First-principles data

When ZnBeO2 (space group I-42d, tetragonal) is calculated with AFQMC on cohesion (against r2SCAN), the ΔE_coh (AFQMC − DFT) is -0.08 eV atom⁻¹.

When Ba3SrN2F2 (space group Cm, monoclinic) is calculated with AFQMC on cohesion (against r2SCAN), the ΔE_coh (AFQMC − DFT) is -0.08 eV atom⁻¹.

When Li3TeSe3Cl (space group R3m, rhombohedral) is calculated with AFQMC on cohesion (against r2SCAN+rVV10), the ΔE_coh (AFQMC − DFT) is -0.03 eV atom⁻¹.

When CsAlO2 (space group Fd-3m) is calculated with AFQMC on cohesion (against r2SCAN), the ΔE_coh (AFQMC − DFT) is 0.04 eV atom⁻¹.

We ran AFQMC on cohesion (against r2SCAN) on YP5 (space group P2_1/m, monoclinic) and found that its ΔE_coh (AFQMC − DFT) is 0.15 eV atom⁻¹.

We ran AFQMC on cohesion (against r2SCAN) on SrMg2(PO4)2 (space group P-3, trigonal) and found that its ΔE_coh (AFQMC − DFT) is -0.04 eV atom⁻¹.

We ran AFQMC on cohesion (against r2SCAN) on SrAl2O4 (space group C2, monoclinic) and found that its ΔE_coh (AFQMC − DFT) is -0.04 eV atom⁻¹.

When Be2PN3 (space group Cmc2_1, orthorhombic) is calculated with AFQMC on cohesion (against r2SCAN), the ΔE_coh (AFQMC − DFT) is -0.02 eV atom⁻¹.

When RaCd2P2 (space group P-3m1) is calculated with AFQMC on cohesion (against r2SCAN+rVV10), the ΔE_coh (AFQMC − DFT) is -0.15 eV atom⁻¹.

We ran AFQMC on cohesion (against r2SCAN+rVV10) on MgAl2Te2S2 (space group R-3m, rhombohedral) and found that its ΔE_coh (AFQMC − DFT) is -0.06 eV atom⁻¹.

When BaTiN2 (space group P4/nmm, tetragonal) is calculated with AFQMC on cohesion (against r2SCAN), the ΔE_coh (AFQMC − DFT) is -0.16 eV atom⁻¹.

When PbMg2Cl6 (space group P-31m, trigonal) is calculated with AFQMC on cohesion (against r2SCAN), the ΔE_coh (AFQMC − DFT) is 0.09 eV atom⁻¹.

We ran AFQMC on cohesion (against r2SCAN) on K2CdZnF6 (space group Fm-3m) and found that its ΔE_coh (AFQMC − DFT) is -0.01 eV atom⁻¹.

When K2HgSnTe4 (space group I-42m, tetragonal) is calculated with AFQMC on cohesion (against r2SCAN), the ΔE_coh (AFQMC − DFT) is 0.07 eV atom⁻¹.

When K3As (space group P6_3/mmc, hexagonal) is calculated with AFQMC on cohesion (against r2SCAN+rVV10), the ΔE_coh (AFQMC − DFT) is -0.13 eV atom⁻¹.

When Ba2SrTeO6 (space group R-3, rhombohedral) is calculated with AFQMC on cohesion (against r2SCAN), the ΔE_coh (AFQMC − DFT) is -0.05 eV atom⁻¹.